Simulation summary

- Ni2AuSn2 in #156, (11-20) surface, 4.3 Å thick: DFT (r2SCAN) computed energy band gap 0.00 eV
- SrPd4Si4 in #87, (1 0 0) surface, 8.3 Å thick: hybrid DFT (HSE06) computed energy band gap 0.00 eV
- CoCuSn4, (11-20) film, about 9 Å thick ({110} on the underlying cubic axes): hybrid DFT (HSE06) computed energy band gap 0.00 eV
- Fe2Ni3Al3 in Amm2: PBEsol+DMFT computed energy band gap 0.00 eV